crystal  case  functional  shortest bond length from Ni to the ligand's phosphoryl O [Å]  longest bond length from Ni to the ligand's phosphoryl O [Å]  r_min(Ni–O_water) [Å]  largest Ni–Ow bond distance [Å]
[Ni(C₂H₅O₇P₂)(H₂O)₄]⁻ anion in water  octahedral, triplet, ligand bound by 2 phosphoryl O, protonated at alcohol O and phosphoryl O; ligand, in any protonation state: 1-hydroxyethane-1,1-diphosphonate  B3LYP-D4/C-PCM with no outer waters  2.038  2.071  2.097  2.119